Simulation summary

At the HSE06 level, a neutral Si vacancy defect (Vac_Si) (site 2 of 5) in Ge3Si5Ti7W [#6] (32 atoms per supercell, pure elements as reference) (remark: doubtful: it includes the strain energy of another functional's geometry) shows an E_f of 2.10 eV.
According to optB88-vdW, a neutral Mg-on-Al antisite (Mg_Al) in Al2Mg2Se3Te2 [#164] (63 atoms per supercell, pure elements as reference) (remark: doubtful: it includes the strain energy of another functional's geometry) has an E_f of 0.35 eV.
At the r2SCAN level, a neutral Sn-on-Si antisite (Sn_Si) (site 1 of 2) in Si2Sn3 [#74] (Sn-rich case, periodic cell with 30 atoms) shows an E_f of 0.10 eV.
According to PET-OMat-S (machine-learned potential), a neutral Al vacancy defect (Vac_Al) (5-fold site) in Al3Au8La3 [#2] (28 atoms per supercell, pure elements as reference) has an E_f of 1.42 eV.
At the LDA level, a neutral Hf vacancy defect (Vac_Hf) in CHfZr [#156] (27 atoms per supercell, pure elements as reference) (remark: doubtful: it includes the strain energy of another functional's geometry) shows an E_f of 5.16 eV.
According to r2SCAN+rVV10, a neutral P vacancy in NaInP [C2/m] (36-atom cell, from the pure elements) (remark: doubtful) has an E_f of 1.73 eV.
At the SevenNet-l3i5 (machine-learned potential) level, a neutral In-on-Ni antisite (In_Ni) in Au2InNi [#123] (32 atoms per supercell, pure elements as reference) shows an E_f of 0.45 eV.
At the PBEsol level, a neutral Ga vacancy in CaAu2GaAl [P4/nmm] (30-atom cell, from the pure elements) (remark: doubtful) shows an E_f of 1.39 eV.